DFT results

Task: estimate the r²SCAN result for orthorhombic Y3RhPt2In2Sn (No. 38).
Answer: main component Vzz of the EFG tensor at Sn -2.87 ×10²¹ V/m² and asymmetry parameter η of the Sn EFG tensor 0.22